Q: What does r2SCAN+rVV10 give for a parallel bilayer of GaSe-type AlS midway between AbbA BccB and AbbA CaaC stacking (site order: bottom to top, uppercase = anion) (remark: not checked against measurements)?
A: The total energy minus that of the AbbA BccB stacking sequence is 11.37 meV per unit cell and the vertical distance between the nearest atomic planes of adjacent layers is 3.365 angstrom.

Q: What does r2SCAN+rVV10 give for a parallel bilayer of GaSe-type AlS on GaS in AbbA CaaC stacking (stacking listed bottom to top, anions in uppercase, layers strained to a common in-plane lattice constant) (remark: not checked against measurements)?
A: The total energy minus that of the AbbA BccB stacking sequence is -0.03 meV per unit cell, the vertical distance between the nearest atomic planes of adjacent layers is 3.228 angstrom, the electrostatic potential jump from the vacuum below to the vacuum above is 25.9 mV, the interlayer shear mode frequency in the rigid-layer approximation is 17.9 cm-1, the ω_LBM (rigid layers) is 34.2 cm-1 and the net electron gain of the top layer from the bottom layer is -0.92 ×10¹² cm⁻².

Q: What does rev-vdW-DF2 give for a bilayer of GaSe-type GaInS2 (S-In-Ga-S from the bottom) on GaSe-type GaInS2 (S-Ga-In-S from the bottom) in AbbA AbbA stacking (site order: bottom to top, uppercase = anion) (remark: not checked against measurements)?
A: The total energy minus that of the AbbA BccB stacking sequence is 69.94 meV per unit cell and the vertical distance between the nearest atomic planes of adjacent layers is 3.631 angstrom.

Task: estimate the LDA result for a bilayer of GaSe-type GaInSe2 (Se-Ga-In-Se from the bottom) midway between AbbA BccB and AbbA CaaC stacking (site order: bottom to top, uppercase = anion) (remark: not checked against measurements).
Answer: total energy minus that of the AbbA BccB stacking sequence 20.05 meV per unit cell, vertical distance between the nearest atomic planes of adjacent layers 3.125 angstrom and electrostatic potential jump from the vacuum below to the vacuum above -439.2 mV

Q: What does HSE06-D3(BJ) on r2SCAN+rVV10 geometries give for a parallel bilayer of GaSe-type InS midway between AbbA BccB and AbbA CaaC stacking (site order: bottom to top, uppercase = anion) (remark: not checked against measurements; sensitive to the layer spacing, which this method didn't relax)?
A: The total energy minus that of the AbbA BccB stacking sequence is 28.29 meV per unit cell.

Q: What does rev-vdW-DF2 give for a parallel bilayer of GaSe-type AlSe midway between AbbA BccB and AbbA CaaC stacking (site order: bottom to top, uppercase = anion) (remark: not checked against measurements; sensitive to the choice of valence shells)?
A: The total energy minus that of the AbbA BccB stacking sequence is 13.37 meV per unit cell and the vertical distance between the nearest atomic planes of adjacent layers is 3.375 angstrom.